Task: estimate the r²SCAN result for orthorhombic CSbTa3 (Cmcm).
Answer: unscreened free-carrier plasma energy ħω_p 3.81 eV, minimum principal-axis bare plasma energy ħω_p,min 3.16 eV, lowest plasmon excitation energy 20.52 eV, total solar absorptance of an opaque surface 43 %, light transmittance τv of a 10 nm layer 25 % and bandwidth of hyperbolic dispersion 0.00 eV

Task: estimate the r2SCAN+U result for monoclinic O4Sr2V (P2_1/c).
Answer: closest V–O contact distance 1.76 angstrom and closest Sr–O contact distance 2.43 angstrom

Q: What does r2SCAN+rVV10 give for C9H8O4 (P-1)?
A: The C 2p PDOS per atom integrated over occupied states is 2.6, the centre of gravity of the occupied C 2p states with respect to the top of the valence band is -4.85 eV, the H 1s PDOS per atom integrated over occupied states is 0.7, the centre of gravity of the occupied H 1s states with respect to the top of the valence band is -5.33 eV, the O 2p PDOS per atom integrated over occupied states is 4.4 and the centre of gravity of the occupied O 2p states with respect to the top of the valence band is -3.94 eV.

Q: What does r2SCAN shifted to the HSE06 gap give for tetragonal F8K5Tl (I-4)?
A: The refractive index n (λ → ∞) is 1.51, the clamped-ion dielectric permittivity ε(∞) is 2.29, the refractive index at 589 nm is 1.53, the long-wavelength birefringence is 0.004, the birefringence Δn at 589 nm is 0.006 and the Abbe number is 52.

Q: What does r2SCAN shifted to the HSE06 gap give for trigonal manganese(II) hexacyanoruthenate(II) (P-31m)?
A: The refractive index n (λ → ∞) is 1.97, the clamped-ion dielectric permittivity ε(∞) is 3.89, the refractive index at 589 nm is 2.03, the long-wavelength birefringence is 0.223, the birefringence Δn at 589 nm is 0.248 and the Abbe number is 25.

Q: What does r²SCAN give for Co2NiPtAl4 (R-3m)?
A: The m(Co) is 1.19 μ_B, the m(Ni) is 0.36 μ_B and the m(Pt) is 0.11 μ_B.

Q: What does r2SCAN+rVV10 shifted to the HSE06 gap give for monoclinic InS2SbSe (P2_1/m)?
A: The refractive index approximately perpendicular to (001) at a wavelength of 589 nm is 3.61, the real part of the refractive index at 589 nm with the electric field 4° off the a axis is 3.82 and the RI at 589 nm (along b) is 4.88.

Q: What does r²SCAN give for BaMg2AgAu4 (R-3m)?
A: The partial DOS of Ba 5d states at EF per eV and Ba atom is 0.53, the partial DOS of Ag 4d states at EF per eV and Ag atom is 0.026 and the partial DOS of Au 5d states at EF per eV and Au atom is 0.041.

Q: What does r2SCAN+rVV10 give for triclinic calcium tetrahydroxyborate (P-1)?
A: The E_f is -1.8 eV atom⁻¹.

Q: What does r²SCAN give for rhombohedral Ba3GdIrO6 (R-3c)?
A: The mean Bader charge on barium atoms is 1.53 e, the mean Bader charge on gadolinium atoms is 1.99 e, the mean Bader charge on iridium atoms is 1.24 e and the mean Bader charge on oxygen atoms is -1.30 e.

Q: What does r²SCAN give for tetragonal Mg4Rh5Ti (P4/mmm)?
A: The partial DOS of Ti 3d states at EF per eV and Ti atom is 0.37 and the partial DOS of Rh 4d states at EF per eV and Rh atom is 0.47.

Task: estimate the r²SCAN result for hexagonal AsAuN2Ti4 (P-6m2).
Answer: G-modulus 85.8 GPa, elastic modulus 223 GPa, Poisson's ratio σ 0.30, ρ_calc 7.79 g/cm³, B 188 GPa and elastic anisotropy index Aᵁ 0.04

Task: estimate the r²SCAN result for orthorhombic CrMnV6 (Amm2).
Answer: mean Bader charge on vanadium atoms 0.25 e, mean Bader charge on chromium atoms -0.56 e and mean Bader charge on manganese atoms -0.95 e

Q: What does r2SCAN+rVV10 give for FrAgCl2 (Cmcm)?
A: The energy above the hull (EAH) is 0.0 meV per atom, the ρ_calc is 5.58 g/cm³ and the DFT+SOC formation energy is -1.484 eV atom⁻¹.

Task: estimate the r²SCAN result for hexagonal AgCu3Pd3 (P6_3/m).
Answer: closest Pd–Cu contact distance 2.58 angstrom and closest Cu–Ag contact distance 2.69 angstrom

Task: estimate the r²SCAN result for tetragonal CaPd2Sc (P4/mmm).
Answer: plasma frequency 5.64 eV, rms Fermi velocity ⟨v_F²⟩^(1/2) 6.88 ×10⁵ m/s, product of resistivity and mean free path 11.3 ×10⁻¹⁶ Ω m², plasma frequency along the direction where it is lowest 5.61 eV, maximum plasma frequency 5.70 eV and product of resistivity and electron mean free path along the most favourable axis 10.6 ×10⁻¹⁶ Ω m²